First-principles data

Compound & Symmetry & Case & Method & Remark & Result & lab value \\
\hline
beta-tin elemental silicon & I4$_1$/amd & (001) facet, 6.6 Å film & DFT (LDA) & - & density of states within about 0.4 eV of the Fermi level 0.413 states/eV per atom & - \\
Mg2Ag5 & Immm & Au substituting for Mg, 10% Au & DFT-PBEsol & - & density of states within about 0.4 eV of the Fermi level 0.279 states/eV per atom & - \\
Ti$_8$N$_5$ & P$\bar{4}$m2 & neutral vacancy on the nitrogen sublattice (V$_{N}$) (site 3 of 4), 26-atom cell & DFT (LDA) & - & density of states within about 0.4 eV of the Fermi level 0.639 states/eV per atom & - \\
Sn$_2$HgAg$_5$ & Pm & lead-for-silver substitution (Pb$_{Ag}$) (site 5 of 5), 20% Pb & r2SCAN+SOC & - & density of states within about 0.4 eV of the Fermi level 0.353 states/eV per atom & - \\
Ag$_5$Sr & P6/mmm & potassium-for-strontium substitution (K$_{Sr}$), 16.7% K & DFT-PBE & - & density of states within about 0.4 eV of the Fermi level 0.364 states/eV per atom & - \\
Al$_3$InC$_3$ & P$\bar{6}$m2 & - & DFT-r2SCAN & - & density of states within about 0.4 eV of the Fermi level 0.215 states/eV per atom & - \\
MoSiC$_2$ & R3m & - & DFT-PBE & doubtful: the average over energy may be far from the value at the Fermi level itself, and can even change the other way & density of states within about 0.4 eV of the Fermi level 0.488 states/eV per atom & - \\
Al$_2$Zr$_5$C$_3$ & C2/m & neutral vacancy on the carbon sublattice (V$_{C}$) (site 1 of 2), 30-atom cell & r2SCAN+D3(BJ)-ATM & - & density of states within about 0.4 eV of the Fermi level 0.380 states/eV per atom & - \\
MnP-type palladium monogermanide & - & (010) facet, 7.2 Å film & DFT-PBE & - & density of states within about 0.4 eV of the Fermi level 0.437 states/eV per atom & - \\
CuZnY$_2$ & Fm$\bar{3}$m & - & DFT-PBEsol & - & density of states within about 0.4 eV of the Fermi level 0.833 states/eV per atom; energy of mixing from YZn and YCu in the Pm-3m structure 17.69 meV/atom & - \\
LiLaIn3Ga3 & P-4m2 & - & DFT-PBE & - & density of states within about 0.4 eV of the Fermi level 0.430 states/eV per atom & - \\
Ga$_3$AuZrHf & R3m & - & rev-vdW-DF2 & - & density of states within about 0.4 eV of the Fermi level 0.573 states/eV per atom & - \\
Ta3HfNbC5 & Cm & - & PW91 & - & density of states within about 0.4 eV of the Fermi level 0.638 states/eV per atom & - \\
NiCoSi$_2$ & Pmc2$_1$ & neutral vacancy on the silicon sublattice (V$_{Si}$) (next to 4 Co, 2 Ni and 2 Si), 32-atom cell & DFT (LDA) & - & density of states within about 0.4 eV of the Fermi level 0.442 states/eV per atom & - \\
elemental gallium-I & - & substitutional germanium impurity (Ge$_{Ga}$), 1 in 32 & PBE+D3 & doubtful & density of states within about 0.4 eV of the Fermi level 0.240 states/eV per atom & - \\
Al$_6$WTi & P4/mmm & hafnium-for-titanium substitution (Hf$_{Ti}$), 1 in 4 & DFT-PBEsol & - & density of states within about 0.4 eV of the Fermi level 0.370 states/eV per atom & - \\
MoWTaN$_3$ & R3 & bismuth-for-molybdenum substitution (Bi$_{Mo}$), 1 in 4 & DFT-PBEsol & - & density of states within about 0.4 eV of the Fermi level 0.411 states/eV per atom & - \\
Ta2NbN3 & Pmc21 & neutral B interstitial, 24-atom cell & rSCAN & - & density of states within about 0.4 eV of the Fermi level 0.221 states/eV per atom & - \\
NbWS3Se & P3m1 & - & PBE+D3(BJ) & - & density of states within about 0.4 eV of the Fermi level 0.376 states/eV per atom & - \\
AlInAsSb & R3m & gallium-for-aluminum substitution (Ga$_{Al}$), 1 in 7 & WC & - & density of states within about 0.4 eV of the Fermi level 0.066 states/eV per atom & - \\
zircon dysprosium orthovanadate & - & - & DFT-PBEsol & - & density of states within about 0.4 eV of the Fermi level 0.977 states/eV per atom; spin polarisation near the Fermi level -100 %; largest spin moment on one atom 4.858 μB & ordered moment 9 μB (for Dy, 1.85 K) \\
Sr4Bi3 & I-43d & Ge substituting for Bi, 16.7% Ge & PBE+D3(BJ) & doubtful & density of states within about 0.4 eV of the Fermi level 0.677 states/eV per atom & - \\
Ti3CN2 & P-3m1 & neutral C vacancy, 24-atom cell & DFT-PBE & - & density of states within about 0.4 eV of the Fermi level 0.393 states/eV per atom & - \\
MnInAl & Fmmm & Ge substituting for Al, 12.5% Ge & DFT-PBE & - & density of states within about 0.4 eV of the Fermi level 0.581 states/eV per atom; spin polarisation near the Fermi level -16.47 %; net spin moment of the cell 14.42 μB; largest spin moment on one atom 2.293 μB & - \\